First-principles data

As on Si's site near the interface of SiO2 on Si(001) (model 3), 4-coordinated site (all O) in amorphous SiO2, 1.6 Å away from interface 2
functional: r2SCAN
remark: one site in one model; not converged with the cell's size; the same calculation in HSE06 missed its lab check
+1/0 CTL with respect to the VBM of Si: 0.20 eV